NbPtS₂Se₂ [Pm, No. 6], under 4 GPa; r2SCAN+D3(BJ); density of states N(E) averaged over approximately EF ± 0.2 eV: 0.433 states/eV per atom
HfZrSi₂ [P4/mmm, No. 123], uniaxially strained by +1% along [100]; SevenNet-l3i5 (machine-learned potential); softest optical mode frequency at q = 0 (negative if unstable): 80.15 1/cm